Computed values

| Crystal | Symmetry | Case | Method | Remark | Result |
|---|---|---|---|---|---|
| PCl3 adsorbed on hydroxylated α-cristobalite SiO2(101) with 4.9 single Si–OH groups per nm² | - | coverage 0.61 × 10¹⁴ cm⁻², molecular state | RPBE-D3//r²SCAN+rVV10 | the same calculation in r2SCAN+rVV10 missed its lab check | adsorption energy (negative if bound) -0.38 eV |
| bare bixbyite In2O3(111) | - | surface In atom (bonded to 4 O, and to Cl of the adsorbate; 0.9 Å below the adsorbate-free surface's top heavy atom; one of 2 alike) beside the adsorbed product of the step MoO2Cl2 → MoO2Cl* + Cl*, coverage 0.56 per nm² | r²SCAN on r²SCAN+rVV10 geometries | the product may have lower forms | Bader charge of In (ground state) 1.84 e; Bader charge of In (with the core hole, counting its charge) 2.25 e; range of the initial-state In 3d5/2 shifts over the like atoms (highest less lowest) 0.22 eV |
| Cl⁻ formation from gaseous MoO2Cl(NH2) by electron-induced ion-pair dissociation, leaving MoO2(NH2)⁺ | - | - | r²SCAN-D4//ωB97X-D3(BJ) | not checked against measurements | thermochemical threshold energy at 0 K 9.29 eV |
| baddeleyite-type HfO2 | - | O–H defect pair (O_i–H_i), charge -1, atom: O with 1 H at 0.97 Å, 3 Hf at 2.17 to 2.37 Å and 6 O at 2.29 to 2.61 Å, part of the defect | r2SCAN | - | Bader charge of O (ground state) -1.30 e |
| ZnO | - | N–Li defect pair (N_O–Li_Zn), charge -1, C3v symmetry, atom: the defect's Li, with 3 O and 1 N as neighbours | r2SCAN | - | on-site force constant (stiffest axis, with all other atoms held) 5.44 eV/Å²; on-site force constant (middle axis, with all other atoms held) 5.38 eV/Å²; on-site force constant (softest axis, with all other atoms held) 2.66 eV/Å² |
| gaseous BCl(NH2) | - | name: amidochloroboron | binary-encounter-Bethe (BEB) theory on Hartree-Fock orbitals with an ωB97M-V threshold | not checked against measurements | electron-impact ionization rate coefficient (Maxwellian electrons, kT = 2 eV) 2.8e-16 m³/s; electron-impact ionization rate coefficient (Maxwellian electrons, kT = 3 eV) 1.9e-15 m³/s; electron-impact ionization rate coefficient (Maxwellian electrons, kT = 5 eV) 1.1e-14 m³/s; electron-impact ionization rate coefficient (Maxwellian electrons, kT = 10 eV) 5.4e-14 m³/s |
| zinc-blende InP | F-43m | Ga on P's site, net spin 0 μB at charge +4 and 1 μB at charge +3, in a metastable form at charge +3 | r2SCAN | it has rearranged away from the named sites; one charge is never the lowest (negative U); such energies were too low in their lab check | vertical emission energy if radiative (electron capture at charge +4) 0.78 eV; vertical photoionization energy (hole release from charge +4) 0.25 eV |
| β-Si3N4 | - | substitutional Ge impurity at the Si site, charge -1, spin 1/2, about Cs symmetry, nucleus: Si with 4 N at 1.65 to 1.74 Å, 3.03 Å from the atom with the most spin, mean of 2 alike | HSE06 | this charge is never the stable one | net spin on the atom (in its Voronoi cell) 0.031 electrons; net s spin on the atom (in its PAW sphere) 0.004 electrons; net p spin on the atom (in its PAW sphere) 0.010 electrons; net d spin on the atom (in its PAW sphere) 0.008 electrons |
| gas-phase dissociative electron attachment e⁻ + InMe2(OSiH3) → InMe2⁻ + SiH3O | - | - | CCSD(T)//ωB97X-D3(BJ) | not checked against measurements | thermochemical threshold energy at 0 K 3.10 eV |
| diamond cubic Si | Fd-3m | interstitial Fe, net spin 3 μB at charge +1 and 2 μB at charge 0 | r2SCAN | this level is far from its measurements; such values missed their lab check | relaxation energy (charge +1, from the geometry of charge 0) 0.08 eV; Huang Rhys factor (charge +1, from the geometry of charge 0) 3.3; effective phonon energy (charge +1, along the +1/0 configuration coordinate) 24 meV; relaxation energy (charge 0, from the geometry of charge +1) 0.08 eV; Huang Rhys factor (charge 0, from the geometry of charge +1) 3.3; effective phonon energy (charge 0, along the +1/0 configuration coordinate) 25 meV |
| a 5-layer stack of BN in Ab Bc Ab Bc Cb stacking | - | sites lettered from the bottom, anions in capitals | rev-vdW-DF2 | not checked against measurements | lattice constant (fixed at the lone layer's) 2.509 Å; interlayer binding energy (per interface) 21.27 meV/Å²; electrostatic potential step (vacuum above minus below) 138.4 mV; out-of-plane 2D polarization (positive upward) 1.225 pC/m |
| gaseous SiH4 | - | 10 Pa in 100 Pa of N2 | unimolecular rate theory on ωB97M-V//PBE0-D3(BJ) | this method missed its lab check on main-group rates | log10 of the total one-step unimolecular decomposition rate in s⁻¹ (100 °C) -20.8; log10 of the total one-step unimolecular decomposition rate in s⁻¹ (200 °C) -13.9; log10 of the total one-step unimolecular decomposition rate in s⁻¹ (300 °C) -9.4; log10 of the total one-step unimolecular decomposition rate in s⁻¹ (400 °C) -6.3; temperature at which the total one-step unimolecular decomposition rate reaches 0.01 s⁻¹ 620 °C |
| AlN | - | substitutional Ca impurity at the Al site | r²SCAN with HSE06 band edges + a polaron self-interaction correction | the host's gap may be too narrow; this method missed its lab check | transition level above valence band (0/-1) 1.43 eV; transition level below conduction band (0/-1) 4.17 eV |
| Ge–Si bond cleavage in Ge(SiH3)(OH)2-SiH3 (SiGe cluster model) by HF2⁻ and NH4⁺ in aqueous solution | - | associative reaction path, 1 M etchant as a preformed complex, 3 added explicit waters | LC-ωPBE-D3(BJ)/SMD//B3LYP-D4 | this method missed its lab check; ωB97M-V's barriers for Ge and SiGe are far above those from measured etch rates | Gibbs energy barrier at 25 °C (largest rise from the reactants or any minimum reached first) 148.1 kJ/mol; log10 of the Eyring rate per bond in s⁻¹ (25 °C, 1 mol/L of preassociated etchant) -13.1 |
| an extra Na atom in borosilicate glass with four B to 15 Si | - | charge +1, mean over cells | DD-PBE0 on r²SCAN geometries | not checked against measurements; the glass is a bond-switching model | barrier to migrate 10 Å from its lowest site 0.47 eV |
| interstitial H near the interface of nitrided SiO2 on 4H-SiC(11-20) | - | 5.3 Å into the 4H-SiC from interface 2, bonded to 1 C + 1 Si at charge +1, bonded to 4 Si at charge -1, Fermi level at the VBM of 4H-SiC, against H2 molecules | HISS | one site in one model; not checked against measurements | formation energy (charge +1) 0.33 eV; formation energy (charge 0) 3.16 eV |
| single copper adatom on W(110) whose surface layer is a quarter Sb | - | - | transition-state theory on RPBE with r²SCAN+rVV10's prefactor | not checked against measurements; the added element's arrangement is assumed | rate per path of hopping in the easiest direction (25 °C) 120 s⁻¹; rate per path of hopping in the easiest direction (100 °C) 15000 s⁻¹; rate per path of hopping in the easiest direction (250 °C) 3.7e+06 s⁻¹; rate per path of hopping in the easiest direction (400 °C) 7.9e+07 s⁻¹ |
| N on O's site in amorphous InGaZnO4 | - | mean over sites | HSE06 | a learned potential made the glass; not checked against measurements, and a related check on crystals missed; a single hole may be bound too weakly | effective correlation energy U 0.16 eV |
| Al | Fm-3m | 1/2[1-10](110) slip | RPBE on r²SCAN geometries | not checked against measurements | unstable stacking fault energy (relaxed only along the normal) 446 mJ/m² |
| zinc-blende GaAs | F-43m | C on As's site, charge -1 | r2SCAN | - | on-site force constant of C (in any direction) 14.4 eV/Å² |
| [Cu(C3H3NS)(H2O)5]²⁺(aq) | - | octahedral, doublet, ligand bound by 1 ring N; ligand, in any protonation state: thiazole | B3LYP-D4/C-PCM with no outer waters | - | bond length from Cu to the ligand's ring N 1.982 Å; shortest bond length from Cu to water 2.027 Å; longest bond length from Cu to water 2.329 Å |
| formation of WH(OH)F4 from WOF4 and H2 via gas-phase addition | - | - | ωB97M-V//ωB97X-D3(BJ) | not checked against measurements | activation enthalpy at 298 K (from separated reactants, singlet path) 194.4 kJ/mol |
| an isolated pair of neutral Mn and Tc atoms | - | lowest electronic state found | scalar-relativistic r²SCAN | - | energy of the next electron configuration found above the lowest (1.3 Å apart) 0.48 eV; energy of the next electron configuration found above the lowest (1.4 Å apart) 0.59 eV; energy of the next electron configuration found above the lowest (1.5 Å apart) 0.65 eV; energy of the next electron configuration found above the lowest (1.6 Å apart) 0.62 eV; energy of the next electron configuration found above the lowest (1.8 Å apart) 0.02 eV; energy of the next electron configuration found above the lowest (2 Å apart) 0.23 eV |
| bare molybdenum(110) | - | reaction Hf(NMe2)4 → C8H23HfN4* + H* (by C-H scission; Hf(NMe2)4 = tetrakis(dimethylamido)hafnium) at a full inhibitor layer of butylphosphonic acid (bound by BuPO3H2 → PC4H10O3* + ½ H2; 5.9 per nm²), less one molecule per cell,, 1.54 nm² surface unit cell, gas-phase pressure of 10 Pa | transition-state theory on optB88-vdW//r²SCAN+rVV10 | not checked against measurements; a structure isn't fully relaxed; from a constrained structure, not a true saddle; the inhibitors move aside, over an unknown barrier; the reference layer relaxed to a lower form; with estimated vibrations | log10 of the rate constant of the reaction from the adsorbed state in s⁻¹ (250 °C) -60.9 |
| ZrO2 | Pca21 | Mo on Zr's site, in the growth that favours it most, with chemical potentials relative to the elements of 0 eV for Mo and -4.85 eV for Zr | r²SCAN with HSE06 band edges | not checked against measurements | formation energy with Fermi level at valence band top (charge +2) -4.40 eV; formation energy with Fermi level at valence band top (charge +1) -1.92 eV; formation energy with Fermi level at valence band top (charge 0) 0.82 eV; formation energy with Fermi level at valence band top (charge -1) 4.76 eV; formation energy with Fermi level at valence band top (charge -2) 9.71 eV; formation energy with Fermi level at valence band top (charge -3) 14.73 eV |
| Ti | P63/mmc | B hopping between interstitial positions, direction of maximum diffusivity, lying in (001), in 1 bar B2H6 + 1 bar H2, extrapolated from the dilute limit ignoring compound formation | PBEsol + harmonic transition-state theory on rescaled r²SCAN geometries and vibrations | the same calculation in r2SCAN missed its lab check on diffusivities; beyond the dilute limit, so only a formal value | log10 of the permeability in atoms/(m s) (100 °C) 18.4; log10 of the permeability in atoms/(m s) (400 °C) 22.7; log10 of the permeability in atoms/(m s) (800 °C) 24.9 |
| gas-phase reaction SiH2I2 + HF → SiHFI2 + H2 | - | - | PBE0-D3(BJ) | not checked against measurements; the barrier from the reactants' complex may be much higher | activation enthalpy at 298 K (one step, from separated reactants) 122.0 kJ/mol; activation entropy at 298 K and 1 bar (one step, from separated reactants) -128 J/(mol K) |
| aqueous-phase H2O2 oxidation of the Si-Si bond in a SiH2(OH)-Si(GeH3)3 cluster representing SiGe | - | explicit solvation by 3 extra waters, 1 molar etchant, oxidation in more than one elementary step | B3LYP-D4/C-PCM | this method missed its lab check | Gibbs energy rise at 25 °C (between the two points that set ωB97M-V's barrier) 86.5 kJ/mol |
| two-atom system of uncharged B and Ag in free space | - | lowest potential curve found, separated-atom asymptote set to zero | scalar-relativistic CCSD(T) | not checked against measurements | interaction energy (0.9 Å apart) 57.38 eV; interaction energy (1 Å apart) 34.15 eV; interaction energy (1.1 Å apart) 20.48 eV; interaction energy (1.2 Å apart) 12.14 eV; interaction energy (1.3 Å apart) 6.868 eV; interaction energy (1.4 Å apart) 3.463 eV |
| gas-phase reaction CH3N(CH3)CHCHN(CH3)CH3 → 2 CH3N(CH)CH3 | - | - | ωB97M-V//PBE0-D3(BJ) | not checked against measurements | reaction enthalpy at 298 K 348.6 kJ/mol |
| two-atom system of uncharged N and As in free space | - | b = 0 trajectory on the lowest electronic state found, as a function of relative translational energy | scalar-relativistic MP2 | not checked against measurements | distance of closest approach (at 1000 eV) 0.3884 Å; distance of closest approach (at 3000 eV) 0.2432 Å |
| hydrogenated amorphous silicon carbonitride (SiCN:H) with 39% H (modelled as Si36N22C28H54) | - | reaction Si-N + CH3OH → Si-OCH3 + H-N of one molecule with one Si-N bond, at one 1.76 Å bond picked as typical, with the attacked Si bonded to 4 N, and the leaving N to 1 H and 2 Si at angles of 112° and 113° to the bond | r²SCAN+rVV10 | the glass is a bond-switching model; the highest of 2 saddles | calculated gap of the cell at Γ (at the transition state) 3.95 eV |